With r2SCAN, we obtain for NbTaSi (210) (space group Pnma) (remark: on (210), next to Ta) an activation barrier E_a for CH4(ads) dissociation calculated with the r2SCAN functional of 0.38 eV, a ΔE‡_diss from CH4(g) (r²SCAN) of 0.20 eV and a transition-state (TS) energy for CH4 splitting at the r2SCAN level of 0.20 eV.
Calculations on Ir3Te2Se6 (10-11) (space group R-3) with r2SCAN (remark: on the Se side of (10−11), next to Ir) yield an activation barrier E_a for CH4(ads) dissociation calculated with the r2SCAN functional of 0.81 eV.
With r2SCAN, we obtain for In2BiTe4 (100) (space group I4/m) (remark: on (100), C next to Bi, H to Te) an activation barrier E_a for CH4(ads) dissociation calculated with the r2SCAN functional of 1.91 eV, a ΔE‡_diss from CH4(g) (r²SCAN) of 1.8 eV, a r2SCAN dissociative adsorption energy of CH4 (adjacent fragments) of 1.08 eV and a transition-state (TS) energy for CH4 splitting at the r2SCAN level of 1.80 eV.
With r2SCAN, we obtain for Cu3AsSe2S2 (101) (space group C2) (remark: on (101), C next to Cu, H to Cu and Se) an activation barrier E_a for CH4(ads) dissociation calculated with the r2SCAN functional of 1.84 eV, a ΔE‡_diss from CH4(g) (r²SCAN) of 1.76 eV and a transition-state (TS) energy for CH4 splitting at the r2SCAN level of 1.76 eV.
With r2SCAN, we obtain for Al6C3N2 (0001) (space group R-3m) (remark: on (0001), C next to Al, H to Al and C) an activation barrier E_a for CH4(ads) dissociation calculated with the r2SCAN functional of 1.40 eV, a ΔE‡_diss from CH4(g) (r²SCAN) of 1.33 eV and a transition-state (TS) energy for CH4 splitting at the r2SCAN level of 1.33 eV.